Computed values

Experimentally, NaH (Fm-3m) has a = 4.88 Å (rock salt, X-ray diffraction) and a density of 1.363 g/cm³ (X-ray density). According to GGA-PBEsol, NaH [Fm-3m] has a lattice constant a of 4.791 Å, a density of 1.450 g/cm³, a mean distance to the nearest neighbour of 2.395 Å and a mean distance from H to its 6 nearest neighbours of 2.395 Å. At the GGA-PBEsol level, rhombohedral manganese selenide [R3̄m, No. 166] shows a lattice constant a of 3.758 Å and a lattice constant c of 9.150 Å.